Simulation summary

[PBE+D3(BJ)] Hf2Sn2S3Se5 (Cm), sheet, 1 layer: formation energy from the elements = -0.85 eV atom⁻¹